- wurtzite AlN (P63mc, hexagonal), Zn_{Al} center, charge +1, spin 1, about Cs symmetry, nucleus: Zn with 4 N at 1.92 to 2.15 Å, part of the defect, 2.12 Å from the atom with the most spin: r²SCAN on HSE06 geometries (remark: the isotropic part lacks core polarization) ⁶⁷Zn isotropic hyperfine interaction A_iso -50.9 MHz, Zn-67 anisotropic HFCC A_dip (A∥ = A_iso + 2A_dip) -1.67 MHz
- InGaZnO4 (P2/m, monoclinic), N_{O}-N_{O} pair, Ga and Zn ordered in rows, charge -1, spin 1/2, on the O site with 2 Ga and 2 Zn at a mean 2.03 Å and the O site with 2 Ga and 2 Zn at a mean 2.03 Å, about C1 symmetry, nucleus: Zn with 1 N at 1.98 Å and 3 O at 1.98 to 2.01 Å, 1.98 Å from the atom with the most spin: HSE06 hybrid DFT (remark: the isotropic part lacks core polarization) ⁶⁷Zn isotropic hyperfine interaction A_iso -23.8 MHz, Zn-67 anisotropic HFCC A_dip (A∥ = A_iso + 2A_dip) -1.37 MHz